Calculated properties

Task: estimate the r²SCAN result for Li2SiTeO6 (space group R3, #146).
Answer: elastic constant C13 14.29 GPa, elastic constant C33 119.0 GPa, elastic constant C44 14.23 GPa and Poisson's ratio (Hill average) 0.298

Task: estimate the r2SCAN+SOC result for AlAgPtRh (space group F-43m, #216).
Answer: density of states within about 0.2 eV of the Fermi level 0.597 states/eV per atom and mean Fermi velocity 4.151 10⁵ m/s

Q: What does PBEsol give for LaSn (space group Pm-3m)?
A: The volume is 29.7 Å³ per atom.

Task: estimate the HSE06 result for Ti2CrSiC4 (space group P3m1, #156).
Answer: magnetic moment 0.25 μB per atom